First-principles data

freestanding (100)-oriented tetragonal HfO2 (P42/nmc) thin film with a thickness of 8 cation layers, indexed with a = 3.6 Å, b = 3.6 Å, c = 5.2 Å, coverage of 1 H2O per 37 Å² on each surface | r²SCAN+rVV10 (remark: not checked against measurements; it may have no barrier to the lower form; sensitive to the arrangement of H; only metastable) | average Bader charge on the cations of cation plane 7, counting from the surface of higher vacuum energy 2.67 e | average Bader charge on the cations of cation plane 8, counting from the surface of higher vacuum energy 2.62 e
Pca2_1 Hf0.5Zr0.5O2 (011) slab in vacuum (8 cation layers), c as the polar axis, Hf layers alternating with Zr layers, each surface carrying 3 adsorbed HF per 37 Å² | r²SCAN+rVV10 (remark: not checked against measurements) | mean Bader charge of the cations in cation layer 7 from the face the polarization points toward 2.68 e | mean Bader charge of the cations in cation layer 8 from the face the polarization points toward 2.73 e
Pca2_1 ZrO2 (101) slab in vacuum (8 cation layers), polar direction [001], 1×2 periodicity, adsorbed F⁻ (positive face) and F substituting for lattice O (negative face), each at 1 per 74 Å² cell | r²SCAN+rVV10 (remark: not checked against measurements) | mean Bader charge of the cations in cation layer 7 from the face the polarization points toward 2.68 e | mean Bader charge of the cations in cation layer 8 from the face the polarization points toward 2.62 e